DFT results

1. Ta6WMo5 [Immm]: PET-OMAD-S (machine-learned potential) ΔEf -0.15 eV per atom
2. cubic Y2NiZn(1 1 0) surface [Fm-3m, cubic], 12.1 Å film: HSE06 D(E) averaged from about 0.2 eV below to about 0.2 eV above EF 0.500 states/eV per atom
3. monoclinic SnSe5 [C2/m, monoclinic], two-dimensional structure, 1 layer: MACE-MPA-0+D3(BJ) (machine-learned potential) ΔEf -0.04 eV per atom
4. Sc2Ti2CBi2, film with its surfaces parallel to the (001) planes, about 15 Å thick (on the ordered crystal's own axes): r²SCAN WF 3.06 eV
5. tetragonal GaAl2AsSb2(1 0 0) surface [I-4m2, tetragonal], 6.4 Å film: HISS ionization potential (IP) 5.40 eV
6. rhombohedral Hf2CN [R3m, rhombohedral], N_C^{×}, 28-atom cell, from the pure elements: HSE06 (remark: doubtful: it includes the strain energy of another functional's geometry) defect formation energy -2.28 eV
7. rhombohedral InBiSe2 [R-3m, rhombohedral]: PBEsol ΔEf -0.38 eV per atom
8. orthorhombic ordered AlAs0.5Sb0.5(0 1 0) surface [Amm2, orthorhombic], 8.1 Å film: HSE06 D(E) averaged from about 0.2 eV below to about 0.2 eV above EF 0.342 states/eV per atom
9. monoclinic Ca2Pd2Ge(0 1 0) surface [C2/c, monoclinic], 11.2 Å film: r2SCAN+SOC WF 3.36 eV
10. Sn5Ge2Si5 [P1], neutral Si vacancy (next to 2 Ge, 1 Si and 1 Sn), 24-atom cell, from the pure elements: AM05 (remark: doubtful: it includes the strain energy of another functional's geometry) defect formation energy 1.05 eV
11. orthorhombic Pt3AgCu4 [Pmm2, orthorhombic]: HSE06 D(E) averaged from about 0.4 eV below to about 0.4 eV above EF 0.336 states/eV per atom
12. delafossite AgAlO2 [R-3m], As substituting for Ag, 1 in 7: r2SCAN+rVV10 total spin moment ms of the cell 2 μ_B
13. monoclinic La3NTeSe(0 1 0) surface [P2_1/m, monoclinic], 6.3 Å film: r²SCAN WF 2.68 eV
14. hexagonal Zr3Rh2AuAl3 [P-62m, hexagonal]: PET-MAD-S 1.6 (machine-learned potential) mean atomic volume 17.6 Å3/atom
15. trigonal Nb6CN2(10-10) surface [P-31m, trigonal], 4.6 Å film: vdW-DF3-opt2 (remark: doubtful: it includes the strain energy of another functional's geometry) surface energy γ 2.83 J/m²
16. tetragonal cadmium diarsenide [I4_122, tetragonal], Ir_Cd, 1 in 8: PBEsol substitution energy E_sub 1.91 eV